{"compound": "rutile-type TiO₂ with 2 substitutional Al on the Ti sublattice and 1 vacancy on the O sublattice per 16-formula-unit cell", "system": "lowest arrangement found, (001) film at +1% biaxial strain, space group Cm", "method": "r2SCAN+rVV10", "remark": "not checked against measurements; the rutile cell can't hold a distortion that may lower it", "mean bond length of Al [Å]": 1.907, "shortest bond of Al [Å]": 1.861, "effective coordination number of Al": 5.9, "largest displacement of Al from its ideal site [Å]": 0.07, "mean bond length of Ti [Å]": 1.939, "shortest bond of Ti [Å]": 1.746}
{"compound": "perovskite (SrTiO₃)_4 containing 1 Sr-site La and 1 Ti-site Al", "system": "lowest arrangement found, (001) film at +3% biaxial strain, space group P1", "method": "r2SCAN+rVV10", "remark": "not checked against measurements; for one orientation of the dopants", "mean bond length of Al [Å]": 1.945, "shortest bond of Al [Å]": 1.885, "effective coordination number of Al": 5.8, "largest displacement of Al from its ideal site [Å]": 0.06, "largest displacement of O from its ideal site [Å]": 0.24}
{"compound": "w-AlN with a 180° domain wall on (11-20)", "system": "the armchair inversion boundary, at +3% biaxial strain across the polar axis", "method": "r2SCAN+rVV10", "mean bond length of Al (inside a domain) [Å]": 1.918, "mean bond length of Al (at the wall) [Å]": 1.914, "mean bond length of Al (at the moving wall's transition state) [Å]": 1.927}
{"compound": "the 180° domain wall on (10-10) in wurtzite Al0.917B0.083N", "system": "the zigzag inversion boundary IDB*, one random arrangement of 216 sites", "method": "r2SCAN+rVV10", "mean bond length of Al (inside a domain) [Å]": 1.884, "mean bond length of B (inside a domain) [Å]": 1.661, "mean bond length of Al (at the wall) [Å]": 1.877, "mean bond length of B (at the wall) [Å]": 1.650}
{"compound": "w-Al₀.₃₃₃Sc₀.₃₃₃Ga₀.₃₃₃N with a 180° domain wall on (11-20)", "system": "the armchair inversion boundary, one random arrangement of 240 sites", "method": "r2SCAN+rVV10", "mean bond length of Al (inside a domain) [Å]": 1.910, "mean bond length of Sc (inside a domain) [Å]": 2.071, "mean bond length of Ga (inside a domain) [Å]": 1.967, "mean bond length of Al (at the wall) [Å]": 1.906, "mean bond length of Sc (at the wall) [Å]": 2.077, "mean bond length of Ga (at the wall) [Å]": 1.963}
{"compound": "a (001) superlattice of perovskite SrTiO3 and LaAlO3", "system": "1 and 1 cation planes in turn, stress-free, space group P4bm", "method": "r2SCAN+rVV10", "remark": "not checked against measurements", "mean bond length of Al [Å]": 1.916, "shortest bond of Al [Å]": 1.908, "effective coordination number of Al": 6, "largest displacement of Al from its ideal site [Å]": 0.02, "largest displacement of O from its ideal site [Å]": 0.35}
{"compound": "rutile TiO₂ supercell (8 formula units) with 1 Al substituting for Ti and 1 F for O", "system": "lowest arrangement found, (110) film clamped to the lattice of MoO2, space group P1", "method": "r2SCAN+rVV10", "remark": "not checked against measurements", "mean bond length of Al [Å]": 1.856, "shortest bond of Al [Å]": 1.821, "effective coordination number of Al": 5.2, "largest displacement of Al from its ideal site [Å]": 0.16, "mean bond length of Ti [Å]": 1.915, "shortest bond of Ti [Å]": 1.800}
{"compound": "w-Al₀.₆₆₇Mg₀.₁₆₇Ti₀.₁₆₇N with a 180° domain wall on (10-10)", "system": "the zigzag inversion boundary IDB*, one random arrangement of 216 sites", "method": "r2SCAN+rVV10", "mean bond length of Al (inside a domain) [Å]": 1.900, "mean bond length of Mg (inside a domain) [Å]": 2.049, "mean bond length of Ti (inside a domain) [Å]": 1.927, "mean bond length of Al (at the wall) [Å]": 1.895, "mean bond length of Mg (at the wall) [Å]": 2.053, "mean bond length of Ti (at the wall) [Å]": 1.922}
{"compound": "the 180° domain wall on (10-10) in wurtzite Al0.926Mg0.037Hf0.037N", "system": "the zigzag inversion boundary IDB*, one random arrangement of 216 sites", "method": "r2SCAN+rVV10", "mean bond length of Al (inside a domain) [Å]": 1.894, "mean bond length of Mg (inside a domain) [Å]": 2.035, "mean bond length of Hf (inside a domain) [Å]": 2.028, "mean bond length of Al (at the wall) [Å]": 1.888, "mean bond length of Mg (at the wall) [Å]": 2.042, "mean bond length of Hf (at the wall) [Å]": 2.028}
{"compound": "rutile cell of 8 TiO₂ formula units with 1 Ti replaced with Al and 1 H inserted interstitially", "system": "lowest arrangement found, (101) film clamped to the lattice of MoO2, space group P1", "method": "r2SCAN+rVV10", "remark": "not checked against measurements; for one orientation of the dopants", "mean bond length of Al [Å]": 1.931, "shortest bond of Al [Å]": 1.884, "effective coordination number of Al": 5.8, "largest displacement of Al from its ideal site [Å]": 0.04, "mean bond length of Ti [Å]": 1.942, "shortest bond of Ti [Å]": 1.782}
{"compound": "w-AlP with a 180° domain wall on (11-20)", "system": "the armchair inversion boundary", "method": "r2SCAN+rVV10", "mean bond length of Al (inside a domain) [Å]": 2.368, "mean bond length of Al (at the wall) [Å]": 2.362, "mean bond length of Al (at the moving wall's transition state) [Å]": 2.354}
{"compound": "w-Al₀.₈₇₀La₀.₁₃₀N with a 180° domain wall on (10-10)", "system": "the zigzag inversion boundary IDB*, one random arrangement of 216 sites", "method": "r2SCAN+rVV10", "mean bond length of Al (inside a domain) [Å]": 1.920, "mean bond length of La (inside a domain) [Å]": 2.358, "mean bond length of Al (at the wall) [Å]": 1.909, "mean bond length of La (at the wall) [Å]": 2.369}